| Crystal | Symmetry | System | Functional | Remark | Formation energy [eV/atom] | lab value |
|---|---|---|---|---|---|---|
| PtCoGeSi | Pmn21, orthorhombic | - | revPBE | doubtful: it includes the strain energy of another functional's geometry | -0.33 | - |
| Bi4PO4I | C2/m | - | r2SCAN meta-GGA | doubtful: it includes the strain energy of another functional's geometry | -0.93 | - |
| Na2CdGeO4 | Pmm2, orthorhombic | - | SCAN | doubtful: it includes the strain energy of another functional's geometry | -1.56 | - |
| Li3AsTe4 | I-42m | - | PET-OMAD-S (machine-learned potential) | - | -0.42 | - |
| Mo4AlSe8 | F-43m | - | DFT (PBEsol) | - | -0.66 | - |
| K2VCS | P-6m2, hexagonal | - | SevenNet-0 (machine-learned potential) | - | 0.31 | - |
| TaVN2 | Amm2 | - | DFT (PBE) | doubtful: it includes the strain energy of another functional's geometry | -1.11 | - |
| TiSi3O8 | C2, monoclinic | - | DFT-LDA | - | -3.15 | - |
| CoSb2 | Pnnm | - | SevenNet-l3i5 (machine-learned potential) | doubtful: it relaxed to a cell whose proportions differ from the given one's by over 8% | -0.19 | CoSb2 (P21/c): formation enthalpy -54 kJ/mol (298 K) |
| ordered Hg0.2Zn0.8Se0.6Te0.4 | R3m, rhombohedral | - | SevenNet-l3i5 (machine-learned potential) | - | -0.50 | - |
| WGeSi | I4mm, tetragonal | - | PBE+SOC | doubtful: it includes the strain energy of another functional's geometry | -0.08 | - |
| Ru2Ni | Fm-3m, cubic | - | r2SCAN meta-GGA | - | 0.77 | - |
| Ba10InAl10Bi | Pmm2 | - | DFT (PBE) | doubtful: it includes the strain energy of another functional's geometry | -0.36 | - |
| Sc2InGaN4 | P3m1 | P3m1 order with 10% unlike pairs | DFT (PBE) | - | -0.88 | - |
| Hf2GeO6 | I4/mmm, tetragonal | - | DFT (PBEsol) | - | -2.73 | - |
| IrPdGe | P4/nmm, tetragonal | - | DFT (PBEsol) | - | -0.25 | - |